{"compound": "Al5Pt11", "space_group": "P2/m, No. 10", "system": "substitutional Pd on the Pt site (site 1 of 7), 1 out of 22", "method": "HSE06", "remark": "doubtful: it includes the strain energy of another functional's geometry", "energy of substitution [eV]": 0.10}
{"compound": "Cu3Au-type Pt3Ti", "system": "substitutional Nb on the Ti site, 1 out of 8", "method": "r2SCAN+SOC", "remark": "doubtful: it includes the strain energy of another functional's geometry", "energy of substitution [eV]": 1.36}
{"compound": "HfN", "space_group": "P63/mmc", "system": "O substituting for N, 1 in 24", "method": "HSE06", "remark": "doubtful: it includes the strain energy of another functional's geometry", "energy of substitution [eV]": -1.31}
{"compound": "alpha-UH2O4", "system": "substitutional Np on the U site, 1 out of 8", "method": "PBEsol", "energy of substitution [eV]": 1.51}
{"compound": "CuCo2MnN", "space_group": "P2/m, No. 10", "system": "substitutional Ag on the Cu site, 1 out of 6", "method": "HSE06", "remark": "doubtful", "energy of substitution [eV]": 0.11}
{"compound": "CaSO4", "space_group": "I41/a", "system": "Ag substituting for Ca, 1 in 8", "method": "PET-OMat-S+D3(BJ) (machine-learned potential)", "energy of substitution [eV]": 8.04}
{"compound": "MnLiO2", "space_group": "Fddd, No. 70", "system": "substitutional Pb on the Li site, 1 out of 8", "method": "PBEsol", "energy of substitution [eV]": 5.32}
{"compound": "Ti3Se4", "space_group": "P63/m, No. 176", "system": "substitutional N on the Se site (6-fold site), 1 out of 16", "method": "r2SCAN+D3(BJ)-ATM", "energy of substitution [eV]": 0.67}
{"compound": "Au2NaK3Sb2", "space_group": "Pm, No. 6", "system": "substitutional Hg on the Au site, 1 out of 8", "method": "SevenNet-0+D3(BJ) (machine-learned potential)", "energy of substitution [eV]": 0.18}
{"compound": "W4S7Te", "space_group": "Pm, No. 6", "system": "substitutional Br on the S site (site 6 of 7), 1 out of 28", "method": "r2SCAN+rVV10", "energy of substitution [eV]": 2.03}
{"compound": "Ag2TcBr6", "system": "Mg substituting for Ag in a sheet, 1 in 8", "method": "r2SCAN+D3(BJ)", "energy of substitution [eV]": -3.73}
{"compound": "Al3Ga5As8", "space_group": "R3m, No. 160", "system": "substitutional Be on the Al site (site 2 of 3), 1 out of 9", "method": "TM", "remark": "doubtful: it includes the strain energy of another functional's geometry", "energy of substitution [eV]": 1.05}
{"compound": "Al4Pt3Sr2Ge", "space_group": "P-4m2, No. 115", "system": "substitutional Ga on the Ge site, 1 out of 4", "method": "r2SCAN", "remark": "doubtful", "energy of substitution [eV]": -0.14}
{"compound": "pyrite-type SiN2", "system": "substitutional Mg on the Si site, 1 out of 16", "method": "LDA", "remark": "doubtful: it includes the strain energy of another functional's geometry", "energy of substitution [eV]": 4.98}
{"compound": "Ti2GaC MAX phase", "space_group": "P63/mmc", "system": "Sn substituting for Ga, 1 in 8", "method": "r2SCAN+D3(BJ)", "energy of substitution [eV]": -0.20}
{"compound": "SrSc2Te4", "space_group": "P21/m", "system": "Ba substituting for Sr, 1 in 4", "method": "r2SCAN+rVV10+SOC", "remark": "doubtful: it includes the strain energy of another functional's geometry", "energy of substitution [eV]": -0.21}